DFT results

Compound  Space group  Functional  Result
AgTe2Se  R3m  r²SCAN+rVV10  density of states at the Fermi level with spin-orbit coupling 0.66 per eV per atom
Tm5Si2Sb2  Cmce  r²SCAN  density of states at the Fermi level with spin-orbit coupling 0.59 per eV per atom
intermetallic GaSn2Bi  R3m  r²SCAN+rVV10  density of states at the Fermi level with spin-orbit coupling 0.45 per eV per atom
intermetallic Mg4Pd3Pt2  P-3m1  r²SCAN  density of states at the Fermi level with spin-orbit coupling 0.30 per eV per atom
CoPt2  I4/mmm  r²SCAN  density of states at the Fermi level with spin-orbit coupling 0.70 per eV per atom; spin-orbit-corrected cohesive energy E_coh 5.11 eV per atom
SrPdPt2Ga4  R-3m  r²SCAN  density of states at the Fermi level with spin-orbit coupling 0.29 per eV per atom
iron palladium platinum phosphide FePd4PtP  P4/mmm  r²SCAN  density of states at the Fermi level with spin-orbit coupling 0.27 per eV per atom
intermetallic Ca5Pt4  C2/m  r²SCAN  density of states at the Fermi level with spin-orbit coupling 0.28 per eV per atom; spin-orbit-corrected cohesive energy E_coh 4.31 eV per atom
barium bismuth manganese oxide Ba3Bi2MnO9  P-3m1  r²SCAN+U  density of states at the Fermi level with spin-orbit coupling 0.07 per eV per atom
rhodium platinum silicide RhPtSi  F-43m  r²SCAN  density of states at the Fermi level with spin-orbit coupling 0.32 per eV per atom; spin-orbit-corrected cohesive energy E_coh 5.86 eV per atom
La2Rh3Ir3B4  P2/m  r²SCAN  density of states at the Fermi level with spin-orbit coupling 0.40 per eV per atom; spin-orbit-corrected cohesive energy E_coh 6.33 eV per atom
tungsten nitride W5N6  P63/mcm  r²SCAN  density of states at the Fermi level with spin-orbit coupling 0.07 per eV per atom; spin-orbit-corrected cohesive energy E_coh 6.55 eV per atom
HfRu6Al5  Immm  r²SCAN  density of states at the Fermi level with spin-orbit coupling 0.76 per eV per atom; spin-orbit-corrected cohesive energy E_coh 5.79 eV per atom
Ta3NbMoS10  R3m  r²SCAN+rVV10  density of states at the Fermi level with spin-orbit coupling 0.13 per eV per atom
rhodium bismuth telluride RhBi3Te  P21/m  r²SCAN+rVV10  density of states at the Fermi level with spin-orbit coupling 0.50 per eV per atom
SrSn8  I4/mmm  r²SCAN  density of states at the Fermi level with spin-orbit coupling 0.56 per eV per atom
Na3TlF7  Cm  r²SCAN  density of states at the Fermi level with spin-orbit coupling 0.07 per eV per atom
Ca3Ce2PaN6  C2/m  r²SCAN  density of states at the Fermi level with spin-orbit coupling 0.55 per eV per atom
intermetallic Ca4Pd3Au  Pmm2  r²SCAN  density of states at the Fermi level with spin-orbit coupling 0.36 per eV per atom
Pa2NiSi3  Pmm2  r²SCAN  density of states at the Fermi level with spin-orbit coupling 1.12 per eV per atom
intermetallic HfTi3Ni2  Cmcm  r²SCAN  density of states at the Fermi level with spin-orbit coupling 0.89 per eV per atom; spin-orbit-corrected cohesive energy E_coh 5.12 eV per atom
intermetallic TiTa4W  C2/m  r²SCAN  density of states at the Fermi level with spin-orbit coupling 1.18 per eV per atom; spin-orbit-corrected cohesive energy E_coh 7.05 eV per atom
intermetallic Yb2Cu2In  P4/mbm  r²SCAN  density of states at the Fermi level with spin-orbit coupling 1.86 per eV per atom
InSnTe2  R-3m  r²SCAN+rVV10  density of states at the Fermi level with spin-orbit coupling 0.43 per eV per atom